DFT results

1. FeMn$_4$Ni$_4$Pt (P4mm, No. 99): HISS magnetization M 2.3 Bohr magnetons per atom
2. F$_4$Rb$_2$V (I4/mmm, No. 139), spins parallel: LMBJ magnetization M 0.4 Bohr magnetons per atom
3. La4Ga3FeO12 (P-1): LDA magnetization M 0.2 Bohr magnetons per atom
4. Cs2RbMnO4 (Imm2), spins parallel: PBEsol+U magnetization M 0.2 Bohr magnetons per atom
5. CoPdAu2In (P3m1), +2% uniaxial strain along [0001], other dimensions held: HISS magnetization M 0.0 Bohr magnetons per atom
6. CoRh$_2$ (C2/m, No. 12), -1.5% uniaxial strain along [010]: PBEsol (remark: doubtful) magnetization M 0.8 Bohr magnetons per atom
7. Cu$_3$MoTi$_4$ (P4/mmm, No. 123): SCAN+rVV10 magnetization M 0.3 Bohr magnetons per atom
8. IrCo2Cu2Al (Imm2), at 12 GPa: PBEsol magnetization M 0.4 Bohr magnetons per atom
9. Lu$_2$Mn$_2$O$_3$Se$_2$ (I4/mmm, No. 139): HSE06 (remark: not the ground state) magnetization M 1.1 Bohr magnetons per atom
10. F$_6$InMn (R-3m, No. 166): optB88-vdW magnetization M 0.3 Bohr magnetons per atom
11. CoPt$_2$Sc$_3$ (P4/mmm, No. 123), +1.5% biaxial strain in the (001) plane: OFR2 (remark: doubtful) magnetization M 0.1 Bohr magnetons per atom
12. Co6CuAg (Pmm2): HSE06 (remark: doubtful: the cells may be in different spin or electronic states, so their differences needn't come from the stated change) magnetization M 1.5 Bohr magnetons per atom